Compound	System	Theory	Remark	Principal ⁷⁷Se hyperfine value (smallest in size) [MHz]	Principal ⁷⁷Se hyperfine value (middle in size) [MHz]	Principal ⁷⁷Se hyperfine value (largest in size) [MHz]
Si-I	defect pair of a Se substitutional and a Si vacancy (Se_Si–V_Si), charge -1, spin 1/2, about Cs symmetry, nucleus: Se with 3 Si at 2.43 Å, part of the defect, 3.61 Å from the atom with the most spin	DFT-HSE06	sensitive to the k-mesh; rough, as it's sensitive to the k-mesh; the isotropic part lacks core polarization; in a test radical the isotropic part was over 25% off the all-electron value	-12.5	-12.6	-14.0